Simulation summary

Within r2SCAN+rVV10, amorphous silicon-carbon-oxygen-hydrogen (58 at.% Si, 19 at.% C, 7 at.% O and 16 at.% H, ρ = 2.457 g/cm³) (remark: a learned potential made the glass) is found to have a pressure (p) of -0.74 GPa.